{"compound": "4H-SiC", "space_group": "P63mc", "system": "calcium atom occupying a silicon lattice site, 4H polytype, charge +1, spin 3/2, on the quasi-cubic site of Si, about Cs symmetry, nucleus: C with 3 Si at 1.83 to 1.85 Å and 1 Ca at 2.24 Å, 3.65 Å from the atom with the most spin, mean of 2 alike", "method": "hybrid DFT (HSE06)", "remark": "a state with opposed spins is lower; the ground state is unsure", "carbon-13 contact hyperfine coupling [MHz]": 13.2, "anisotropic ¹³C HFC A_aniso (A∥ = A_iso + 2A_aniso) [MHz]": 13.9, "Voronoi atomic spin population ρ [electrons]": 0.427, "integrated s spin density inside the atomic PAW sphere [electrons]": 0.013, "p-orbital spin population in the atom's PAW sphere [electrons]": 0.232}